{"compound": "α-aluminium oxide", "space_group": "R-3c, no. 167", "system": "N_O–C_O, charge state +1, C1 symmetry", "method": "HSE06 at r2SCAN's lattice", "remark": "the ground state's spin is unsure", "N–C bond length at the defect [Å]": 1.370}
{"compound": "amorphous SiO2 with 4.1 OH per nm²", "system": "N atom (in C2H6NZr; bonded to 2 C and Zr) of the adsorbed product of the step O-H* + (O)2Zr(NMe2)2* → (O)3Zr(NMe2)* + HNMe2 (earlier: Zr(NMe2)4 binds at O-H and loses NMe2 as HNMe2, then the grafted group loses NMe2 as HNMe2 to another O-H), coverage 0.69 per nm²", "method": "r2SCAN+rVV10", "remark": "one small patch, and a learned potential made the glass; the surface is metastable, as it has a lower form; the product may have lower forms", "bond length d(N-C) [Å]": 1.45, "bond length d(N-Zr) [Å]": 1.99, "height relative to the topmost heavy atom of the surface before adsorption [Å]": 2.0}
{"compound": "bare W(110)", "system": "N atom (in C2H6N; bonded to 2 C, and to 2 W of the surface) of the adsorbed product of the step Ta(NMe2)5 → Ta(NMe2)4* + NMe2*, coverage 0.88 per nm²", "method": "r2SCAN+rVV10", "remark": "the product may have lower forms", "bond length d(N-C) [Å]": 1.46, "d_min(N_ads–W_surf) [Å]": 2.20, "longest N–W(surf) bond length [Å]": 2.24, "height relative to the topmost heavy atom of the surface before adsorption [Å]": 1.8}